Simulation summary

MgPdPtZr in F-43m, No. 216; DFT (PBEsol) (remark: without LO-TO splitting); top optical phonon 271 cm-1
Cu4Ni2Sb3Sn3 in R32, No. 155, ε_biax = +1% in the (11-20) plane; DFT (r2SCAN) (remark: without LO-TO splitting); top optical phonon 230 cm-1
AlCdInSe3Te in P1, No. 1; PET-OMat-S (machine-learned potential) (remark: without LO-TO splitting); top optical phonon 341 cm-1
rhombohedral LaGaO3 in R-3c, +3.6% uniaxial strain along [1-100]; r2SCAN+D3(BJ) (remark: without LO-TO splitting); top optical phonon 710 cm-1
Ge4MoTaTi6 in C2/m, No. 12; PET-OMat-S (machine-learned potential) (remark: without LO-TO splitting); top optical phonon 307 cm-1
C4Ti3W in Amm2, No. 38; DFT (r2SCAN) (remark: without LO-TO splitting); top optical phonon 766 cm-1
SrMg2PtZn in I4mm; DFT (PBEsol) (remark: without LO-TO splitting); top optical phonon 278 cm-1
In3LaSc2 in P4/mmm, No. 123, same cell size and shape as LaY2In3; DFT (r2SCAN) (remark: without LO-TO splitting); top optical phonon 164 cm-1
Cd4HgS3Se2 in Imm2; Stillinger-Weber (force field) (remark: without LO-TO splitting); top optical phonon 360 cm-1
Sn2BiSbSe5 in R3m; r2SCAN+rVV10 (remark: without LO-TO splitting); top optical phonon 199 cm-1
AlAs3In4N2 in R3m, No. 160, same cell size and shape as Ga4AlN2As3; PET-OMAD-S (machine-learned potential) (remark: without LO-TO splitting); top optical phonon 618 cm-1
As2Ba2Mg2O in I4/mmm, No. 139; SevenNet-0 (machine-learned potential) (remark: doubtful: it relaxed to a cell whose proportions differ from the given one's by over 8%; without LO-TO splitting); top optical phonon 278 cm-1